formula; case; method; remark; shift of the onset of the O K-edge absorption (relative to the same atom without the defect) [eV]; shift of the centroid of the O K-edge absorption (relative to the same atom without the defect) [eV]
amorphous 2:2:1 indium-gallium-zinc oxide; "O atom (of a hydroxyl; neighbours Zn at 2.02 Å (which has 4 O), In at 2.12 Å (5 O); H at 0.978 Å; 0.98 Å from the defect) at interstitial H (charge +1; as a hydroxyl; nearest metals Zn at 2.4 Å, In at 2.4 Å, Zn at 2.6 Å, Ga at 2.7 Å and Zn at 2.9 Å)"; r2SCAN with half a core hole; "such values missed their lab check; a learned potential made the glass"; 2.07; 1.35
amorphous Ga-Zn oxide (Ga:Zn = 2:1); "O atom (neighbours Ga at 1.87 Å (which has 4 O), Ga at 1.87 Å (4 O), Ga at 2.07 Å (3 O); 3.14 Å from the defect) at an O vacancy (charge 0; the missing O was bonded to 3 Ga; nearest metals Ga at 1.4 Å, Ga at 1.5 Å, Ga at 2.8 Å, Ga at 3.4 Å and Ga at 3.6 Å)"; r2SCAN with half a core hole; "such values missed their lab check; a learned potential made the glass; includes a lasting rearrangement of the glass"; -0.76; -0.15
amorphous Ga-Zn-O with Ga:Zn = 1:5; "O atom (neighbours Zn at 1.82 Å (which has 3 O), Zn at 1.98 Å (4 O), Zn at 2.03 Å (4 O), Zn at 2.03 Å (4 O); 3.03 Å from the defect) at an O vacancy (charge +2; the missing O was bonded to 5 Zn; nearest metals Zn at 2.3 Å, Zn at 2.3 Å, Zn at 2.4 Å, Zn at 2.6 Å and Zn at 2.7 Å)"; r2SCAN with a full core hole; "such values missed their lab check; a learned potential made the glass; includes a lasting rearrangement of the glass"; 0.08; 0.31
amorphous In-Ga-O with In:Ga = 1:2; "O atom (neighbours Ga at 1.91 Å (which has 5 O), Ga at 1.93 Å (4 O), In at 2.21 Å (6 O), In at 2.35 Å (5 O); 2.06 Å from the defect) at an O vacancy (charge +2; the missing O was bonded to 1 In and 2 Ga; nearest metals In at 1.9 Å, Ga at 2.0 Å, Ga at 2.1 Å, In at 3.3 Å and In at 3.4 Å)"; r2SCAN with half a core hole; "such values missed their lab check; a learned potential made the glass; includes a lasting rearrangement of the glass"; 0.05; -1.04
amorphous 4:2:3 indium-gallium-zinc oxide; "O atom (neighbours Ga at 2.04 Å (which has 5 O), Zn at 2.06 Å (4 O), In at 2.11 Å (4 O), In at 2.26 Å (6 O); 2.77 Å from the defect) at an O vacancy (charge +2; the missing O was bonded to 1 In, 1 Ga and 1 Zn; nearest metals In at 2.3 Å, Zn at 2.7 Å, Zn at 2.7 Å, Ga at 3.2 Å and Ga at 3.4 Å)"; r2SCAN with a full core hole; "such values missed their lab check; a learned potential made the glass; includes a lasting rearrangement of the glass"; -1.20; -0.21
amorphous In-Ga oxide (In:Ga = 1:5); "O atom (neighbours Ga at 1.86 Å (which has 4 O), Ga at 1.87 Å (5 O), In at 2.05 Å (5 O); 3.35 Å from the defect) at an O vacancy (charge 0; the missing O was bonded to 1 In and 2 Ga; nearest metals Ga at 1.3 Å, Ga at 1.4 Å, In at 2.6 Å, Ga at 3.3 Å and In at 3.7 Å)"; r2SCAN with a full core hole; "such values missed their lab check; a learned potential made the glass"; -0.16; 0.44
amorphous InGaZnO4 of low density (5.53 g/cm³); "O atom (neighbours Ga at 1.82 Å (which has 4 O), Ga at 1.86 Å (4 O), Zn at 2.02 Å (4 O); 2.41 Å from the defect) at an O vacancy (charge +2; the missing O was bonded to 3 Ga and 1 Zn; nearest metals Ga at 2.1 Å, Zn at 2.3 Å, Ga at 2.4 Å, Ga at 2.4 Å and Ga at 3.1 Å)"; LAK with a full core hole on r2SCAN geometries; "such values missed their lab check; a learned potential made the glass"; 0.15; -0.29
amorphous 2:1:3 indium-gallium-zinc oxide; "O atom (neighbours Zn at 1.94 Å (which has 5 O), Zn at 2.01 Å (4 O), In at 2.21 Å (6 O), In at 2.21 Å (5 O); 3.73 Å from the defect) at an O vacancy (charge 0; the missing O was bonded to 1 Ga and 3 Zn; nearest metals Ga at 1.6 Å, Zn at 1.7 Å, Zn at 1.9 Å, Zn at 2.4 Å and Zn at 3.4 Å)"; LAK with a full core hole on r2SCAN geometries; "such values missed their lab check; a learned potential made the glass"; -0.48; 0.09
amorphous In-Ga-O with In:Ga = 3:1; "O atom (of a hydroxyl; neighbours Ga at 1.97 Å (which has 5 O), In at 2.13 Å (4 O), In at 2.60 Å (6 O); H at 0.988 Å; 0.99 Å from the defect) at interstitial H (charge +1; as a hydroxyl; nearest metals Ga at 2.5 Å, In at 2.6 Å, In at 2.9 Å, In at 3.0 Å and In at 3.1 Å)"; r2SCAN with half a core hole; "such values missed their lab check; a learned potential made the glass"; 2.19; 1.38
amorphous 3:1:2 indium-gallium-zinc oxide; "O atom (of a hydroxyl; neighbours Zn at 2.08 Å (which has 5 O), In at 2.16 Å (6 O); H at 0.976 Å; 0.98 Å from the defect) at interstitial H (charge +1; as a hydroxyl; nearest metals In at 2.4 Å, In at 2.4 Å, Ga at 2.4 Å, Zn at 2.6 Å and Zn at 3.2 Å)"; r2SCAN with half a core hole; "such values missed their lab check; a learned potential made the glass"; 2.40; 1.23
amorphous 5:1:6 indium-gallium-zinc oxide; "O atom (neighbours Zn at 2.00 Å (which has 4 O), In at 2.09 Å (4 O), Zn at 2.11 Å (4 O), In at 2.30 Å (6 O); 2.69 Å from the defect) at an O vacancy (charge +2; the missing O was bonded to 2 In and 2 Zn; nearest metals Zn at 2.1 Å, In at 2.2 Å, In at 2.3 Å, Zn at 2.4 Å and Zn at 3.2 Å)"; r2SCAN with a full core hole; "such values missed their lab check; a learned potential made the glass"; -0.20; 0.13
amorphous 3:2:1 indium-gallium-zinc oxide; "O atom (neighbours Ga at 1.92 Å (which has 4 O), Ga at 1.96 Å (4 O), Ga at 1.97 Å (4 O), In at 2.45 Å (6 O); 2.22 Å from the defect) at an O vacancy (charge +2; the missing O was bonded to 1 In and 2 Ga; nearest metals Ga at 1.9 Å, Ga at 2.1 Å, In at 2.1 Å, In at 3.3 Å and Ga at 3.5 Å)"; LAK with a full core hole on r2SCAN geometries; "such values missed their lab check; a learned potential made the glass; includes a lasting rearrangement of the glass"; 0.43; 0.00
amorphous In-Zn-O with In:Zn = 2:1; "O atom (neighbours Zn at 1.88 Å (which has 4 O), In at 2.09 Å (5 O), In at 2.13 Å (6 O); 3.49 Å from the defect) at an O vacancy (charge +2; the missing O was bonded to 3 In; nearest metals In at 2.1 Å, In at 2.5 Å, In at 2.8 Å, Zn at 3.0 Å and Zn at 3.3 Å)"; r2SCAN with a full core hole; "such values missed their lab check; a learned potential made the glass; includes a lasting rearrangement of the glass"; -0.43; -0.14
amorphous 10:1:1 indium-gallium-zinc oxide; "O atom (neighbours Ga at 1.81 Å (which has 4 O), Zn at 1.88 Å (4 O), In at 2.15 Å (5 O); 3.6 Å from the defect) at an O vacancy (charge 0; the missing O was bonded to 2 In and 1 Ga; nearest metals In at 1.7 Å, Ga at 1.8 Å, In at 2.6 Å, Zn at 3.7 Å and Ga at 3.8 Å)"; LAK with a full core hole on r2SCAN geometries; "such values missed their lab check; a learned potential made the glass"; 0.09; 0.12
amorphous 1:1:4 indium-gallium-zinc oxide; "O atom (neighbours Zn at 1.94 Å (which has 4 O), Zn at 1.98 Å (4 O), Zn at 2.01 Å (4 O), Zn at 2.17 Å (5 O); 2.06 Å from the defect) at an O vacancy (charge +2; the missing O was bonded to 4 Zn; nearest metals Zn at 1.9 Å, Zn at 2.0 Å, Zn at 2.2 Å, Zn at 2.5 Å and Zn at 3.4 Å)"; r2SCAN with half a core hole; "such values missed their lab check; a learned potential made the glass; includes a lasting rearrangement of the glass"; -1.09; -0.02
amorphous In-Ga-O with In:Ga = 1:1; "O atom (of a hydroxyl; neighbours Ga at 1.89 Å (which has 4 O), In at 2.16 Å (5 O), In at 2.61 Å (6 O); H at 1.040 Å; 1.04 Å from the defect) at interstitial H (charge +1; as a hydroxyl; nearest metals Ga at 2.4 Å, Ga at 2.7 Å, In at 2.8 Å, In at 2.8 Å and In at 2.8 Å)"; r2SCAN with a full core hole; "such values missed their lab check; a learned potential made the glass"; 1.65; 1.22